{"formula": "one H guest atom on free-standing monolayer 1H-WS2 with a top-and-bottom pair of V_S (closest possible)", "case": "in the landing configuration", "xc": "r2SCAN+rVV10", "out-of-plane distance from the sheet's midplane [Å]": 1.01, "Bader charge q on the H atom [e]": -0.44, "μ_H (PAW sphere) [Bohr magnetons]": 0.00, "minimum guest-to-sheet hydrogen–tungsten distance r_min [Å]": 1.93, "maximum displacement of the membrane atoms [Å]": 0.11, "total magnetic moment μ_tot (spin contribution) [Bohr magnetons]": 1}
{"formula": "one strontium atom on an unsupported, defect-free monolayer of GaSe", "case": "at the saddle point for penetration through the sheet", "xc": "r2SCAN+rVV10", "out-of-plane distance from the centre plane of the sheet [Å]": 0.08, "Sr Bader charge [e]": 1.32, "Hirshfeld atomic spin moment, Sr [Bohr magnetons]": 0.00, "net spin magnetization [Bohr magnetons]": 0.0, "d_min(Sr–Ga) [Å]": 2.88, "d_min(Sr–Se) [Å]": 3.02}
{"formula": "one Re atom on free-standing monolayer 1H-MoSe2 with a vacancy of one Mo and all its six Se neighbours", "case": "where it lands", "xc": "r2SCAN+rVV10", "remark": "this method missed its lab check", "out-of-plane distance from the centre plane of the sheet [Å]": 0.36}